First-principles data

Crystal & Symmetry & Theory & Result \\
\hline
Ba$_{4}$SnBi & I4$_{1}$/amd, no. 141 & r2SCAN & nearest-neighbour bond length d(Ba–Sn) 3.61 Å; nearest-neighbour bond length d(Ba–Bi) 3.67 Å \\
RbAg2F7 & C2/c & r2SCAN & nearest-neighbour bond length d(Ag–F) 1.90 Å; nearest-neighbour bond length d(Rb–F) 2.87 Å \\